{"formula": "Ti6O11(OH)2 (hydrogen hexatitanate)", "sg": "#12", "xc": "r2SCAN", "bulk modulus [GPa]": 94}
{"formula": "CsPb", "sg": "#142", "xc": "r2SCAN", "bulk modulus [GPa]": 11}
{"formula": "K2UTcO6", "sg": "#225", "xc": "r2SCAN", "bulk modulus [GPa]": 165}
{"formula": "Ba3Zn4Ge2", "sg": "C2/m", "xc": "r2SCAN", "bulk modulus [GPa]": 40}
{"formula": "Ni2TiSi", "sg": "#194", "xc": "r2SCAN", "bulk modulus [GPa]": 200}
{"formula": "BaSiAs3", "sg": "P1", "xc": "r²SCAN+rVV10", "bulk modulus [GPa]": 32}
{"formula": "Sr2EuMoO6", "sg": "#14", "xc": "r2SCAN", "bulk modulus [GPa]": 128}
{"formula": "MnNiIrGa", "sg": "#119", "xc": "r2SCAN", "bulk modulus [GPa]": 200}
{"formula": "FeCoGa", "sg": "#164", "xc": "r2SCAN", "bulk modulus [GPa]": 156}
{"formula": "CaLa2BiO6", "sg": "#146", "xc": "r2SCAN", "bulk modulus [GPa]": 96}
{"formula": "Au4In3Sn2Sb", "sg": "#156", "xc": "r2SCAN", "bulk modulus [GPa]": 78}
{"formula": "MgZn3S4", "sg": "#6", "xc": "r2SCAN", "bulk modulus [GPa]": 73}
{"formula": "La2AgAl3Ge4", "sg": "#115", "xc": "r2SCAN", "bulk modulus [GPa]": 77}
{"formula": "CeIr2Si2", "sg": "#139", "xc": "r2SCAN", "bulk modulus [GPa]": 158}
{"formula": "Y2MnAl3", "sg": "#194", "xc": "r2SCAN", "bulk modulus [GPa]": 79}
{"formula": "Cu2SiSeS2", "sg": "#44", "xc": "r2SCAN", "bulk modulus [GPa]": 82}